Calculated properties

formula  case  functional  remark  integrated s spin density within the atom's PAW sphere [electrons]  atomic p spin population (PAW sphere) [electrons]  local d spin magnetization in the PAW sphere [electrons]
amorphous InGaZnO4 (a-InGaZnO4)  In atom (neighbours O at 2.05, 2.11, 2.15, 2.17, 2.31 and 2.59 Å; nearest metal Zn at 3.06 Å; 5.27 Å from the defect) at an O vacancy holding one H (charge 0; as H on metal; the missing O was bonded to 1 In, 1 Ga and 1 Zn; nearest metals Ga at 1.9 Å, Zn at 1.9 Å, In at 2.5 Å, Ga at 2.6 Å and In at 2.9 Å)  LAK on r²SCAN geometries  a learned potential made the glass; it may ionize in a larger cell; this form is never the stable one in HSE06  0.004  0.002  0.000